Formula	Space group	Functional	E_f [eV/atom]
BaThO3	Pnma, #62	DFT (LDA)	-3.66
Tl2SrTe2	R-3m, #166	r²SCAN+rVV10	-0.99